DFT results

Compound	Case	Method	Remark	Segregation energy from its most stable site in bulk Ir (negative if bound) [eV]
Ta diffusion along the coincidence interface of Ir(111) with Ti-terminated TiN(111)	matched at 16:13 surface cells, rotated by 13.9°, TiN strained by 0.8% and 0.8%	DFT (PBEsol)	the same calculation in r2SCAN missed its lab check; an idealized interface; metastable, as the host can rebuild around the defect	0.14
H diffusion along the Σ5 (310)[001] symmetric tilt grain boundary in fcc Ir	-	RPBE	the same calculation in r2SCAN missed its lab check	-0.73